Simulation summary

PBE gives a (001) film of K (about 8 Å thick, with Pb for the outermost K) a work function of 4.25 eV.
PBEsol gives C_N (next to 3 Ga and 1 In) in ordered Ga0.75In0.125Al0.125N (P-42m) (6.25% C-doped) a lattice constant a of 4.534 Å, a lattice constant c of 9.171 Å, a mean distance from the doped site to its 4 nearest neighbours of 2.015 Å and a change in volume per atom of 0.639 %.
LAK predicts that Ti2AlGaO6 (R3) has a density of states within about 0.4 eV of the Fermi level of 0.482 states/eV per atom, a spin polarisation near the Fermi level of 99.95 % and a largest spin moment on one atom of 0.926 μB.
PBE+D3(BJ) gives a neutral Al vacancy (site 3 of 4) in Al4Se3S (P3m1) (32-atom cell, from the pure elements) a defect formation energy of 2.47 eV.